{"formula": "a-In–Ga–Zn–O with cation ratio In:Ga:Zn = 3:2:1", "case": "O atom (bonded to 2 In and 1 Ga; 3.69 Å from the defect) at an O vacancy with one H 2.4 Å away (charge -1; as H on metal; the missing O was bonded to 1 In, 1 Ga and 2 Zn; the metals nearest to the vacant site are In at 1.7 Å, In at 1.9 Å, Ga at 2.5 Å, In at 2.5 Å and In at 3.4 Å)", "xc": "HSE06 on r2SCAN geometries", "remark": "such values missed their lab check; a learned potential made the glass; it may ionize in a larger cell; metals trap two of the electrons, and in HSE06 such forms are almost never as stable as charge +1", "¹⁷O quadrupole coupling constant (C_Q) [MHz]": 3.59}
{"formula": "clean rutile SnO2(110) surface", "case": "ligand transfer O* + NbCl5 → O-NbCl4* + Cl*, which hands Cl to a top Sn atom (originally bonded to 5 O), A = 1.29 nm² per surface cell", "xc": "r2SCAN+rVV10", "remark": "sensitive to the slab's thickness", "ΔE_ZPE for the reaction, from isolated reactants to product [eV]": 0.03}
{"formula": "reaction SiH2Cl2* → SiHCl2* + H* on Si-terminated NbSi2(10-12) precovered with 3.9 N(CH3)2 per nm²", "case": "lateral cell area: 1.53 nm²", "xc": "rev-vdW-DF2", "remark": "this method missed its lab check on clean surfaces' barriers; an adsorbed state may be short-lived; it may split as it lands; the surface itself rearranges; the layer rearranges into a higher form than its reference, and a lower one may exist; getting through the layer probably has a higher barrier", "activation energy (Ea) relative to the adsorbed reactant state [eV]": 0.13}
{"formula": "Br transfer from adsorbed SiBr3Cl to the Mo/Si-terminated tetragonal MoSi2(110) surface to give SiBr2Cl* and Br*", "xc": "RPBE//rev-vdW-DF2", "remark": "the barrier may be too low, as DFT didn't follow the whole path", "activation energy (Ea) relative to the adsorbed reactant state [eV]": 0.21, "Ea,app (from the gas-phase reactant) [eV]": -0.72}